Calculated properties

Formula  System  Functional  Remark  Initial-state O 1s binding-energy shift from the perfect crystal (mean over 3 atoms 2.2 Å from the defect's centre, the lower in value of 2 sorts there) [eV]  Initial-state O 1s binding-energy shift from the perfect crystal (mean over 3 atoms 2.2 Å from the defect's centre, the higher in value of 2 sorts there) [eV]  Initial-state O 1s binding-energy shift from the perfect crystal (mean over 2 atoms 4.6 Å from the defect's centre) [eV]
rhombohedral perovskite LaAlO3  Bi on Al's site, charge 0  r2SCAN  such values missed their lab check  -0.25  0.07  -0.25